A free-standing 0.83 nm diameter [001] nanowire of CuAl2 (I4/mcm) (18 atoms per repeat, as Al12Cu6, 300 K, current along the wire) was studied in PBEsol on rescaled r2SCAN geometries (remark: not checked against measurements), where its ballistic-limit conductance (chemical potential shift Δμ = -0.2 eV) equals 3.94 G₀, its ballistic-limit conductance (chemical potential shift Δμ = -0.1 eV) equals 4.31 G₀, its ballistic-limit conductance (chemical potential shift Δμ = +0.1 eV) equals 2.11 G₀ and its ballistic-limit conductance (chemical potential shift Δμ = +0.2 eV) equals 2.10 G₀.
Within RPBE on rescaled r2SCAN geometries, an isolated [111] wire in vacuum, 0.44 nm in diameter, of AlIr (#221) (periodic Al3Ir3 cell of 6 atoms, current parallel to the wire, at 300 K) (remark: not checked against measurements) is found to have a conductance in the ballistic limit of 2.33 G₀, a Sharvin conductance per unit cross section GSh/A of 1.14 ×10¹⁵ S/m², a ballistic conductance per unit area relative to bulk of 3.49, a σ/σ_bulk (same constant τ) of 2.10 and a majority-spin fraction of the ballistic conductance of 43 %.
Within r2SCAN, a free-standing 0.79 nm diameter [100] nanowire of NiAl (Pm-3m) (12 atoms per repeat, as Al6Ni6, 300 K, current along the wire) (remark: not checked against measurements; magnetic here, unlike the bulk, perhaps spuriously; functionals differ widely on its moments; its moments gain little, and may vanish with more k-points) is found to have a ballistic-limit conductance (chemical potential shift Δμ = -0.2 eV) of 5.69 G₀, a ballistic-limit conductance (chemical potential shift Δμ = -0.1 eV) of 5.62 G₀, a ballistic-limit conductance (chemical potential shift Δμ = +0.1 eV) of 7.03 G₀ and a ballistic-limit conductance (chemical potential shift Δμ = +0.2 eV) of 7.16 G₀.
An isolated [100] wire in vacuum, 0.85 nm in diameter, of AlTi (#123) (indices of the four-atom cell, 14 atoms per repeat, as Al7Ti7, 300 K, current along the wire) was studied in r2SCAN (remark: not checked against measurements; magnetic here, unlike the bulk, perhaps spuriously), where its ballistic-limit conductance (chemical potential shift Δμ = -0.2 eV) equals 1.58 G₀, its ballistic-limit conductance (chemical potential shift Δμ = -0.1 eV) equals 1.80 G₀, its ballistic-limit conductance (chemical potential shift Δμ = +0.1 eV) equals 2.62 G₀ and its ballistic-limit conductance (chemical potential shift Δμ = +0.2 eV) equals 2.13 G₀.
An isolated [010] wire in vacuum, 0.75 nm in diameter, of RhSi (#62) (periodic Rh5Si5 cell of 10 atoms, current parallel to the wire, at 300 K) was studied in r2SCAN (remark: not checked against measurements; magnetic here, unlike the bulk, perhaps spuriously; functionals differ widely on its moments; its moments gain little, and may vanish with more k-points), where its ballistic-limit conductance (chemical potential shift Δμ = -0.2 eV) equals 3.05 G₀, its ballistic-limit conductance (chemical potential shift Δμ = -0.1 eV) equals 3.13 G₀, its ballistic-limit conductance (chemical potential shift Δμ = +0.1 eV) equals 3.71 G₀ and its ballistic-limit conductance (chemical potential shift Δμ = +0.2 eV) equals 3.67 G₀.
A free-standing 0.81 nm diameter [111] nanowire of RhAl (Pm-3m) (20 atoms per repeat, as Al10Rh10, 300 K, current along the wire) was studied in PBEsol + non-self-consistent spin-orbit coupling on rescaled r2SCAN geometries (remark: not checked against measurements), where its ballistic-limit conductance (chemical potential shift Δμ = -0.2 eV) equals 3.04 G₀, its ballistic-limit conductance (chemical potential shift Δμ = -0.1 eV) equals 3.73 G₀, its ballistic-limit conductance (chemical potential shift Δμ = +0.1 eV) equals 3.31 G₀ and its ballistic-limit conductance (chemical potential shift Δμ = +0.2 eV) equals 4.28 G₀.
An isolated [100] wire in vacuum, 0.83 nm in diameter, of TiN (#225) (periodic Ti12N12 cell of 24 atoms, current parallel to the wire, at 300 K) was studied in r2SCAN (remark: not checked against measurements), where its conductance in the ballistic limit equals 7.97 G₀, its Sharvin conductance per unit cross section GSh/A equals 1.15 ×10¹⁵ S/m², its ballistic conductance per unit area relative to bulk equals 1.02 and its σ/σ_bulk (same constant τ) equals 0.908.
Within r2SCAN, an isolated [111] wire in vacuum, 0.47 nm in diameter, of Mo (#229) (3-atom repeat unit, axial transport at 300 K) (remark: not checked against measurements; the relaxation wasn't fully converged; magnetic here, unlike the bulk, perhaps spuriously; its moments are unsure; functionals differ widely on its moments; another spin state competes) is found to have a ballistic-limit conductance (chemical potential shift Δμ = -0.2 eV) of 4.41 G₀, a ballistic-limit conductance (chemical potential shift Δμ = -0.1 eV) of 3.68 G₀, a ballistic-limit conductance (chemical potential shift Δμ = +0.1 eV) of 4.26 G₀ and a ballistic-limit conductance (chemical potential shift Δμ = +0.2 eV) of 5.07 G₀.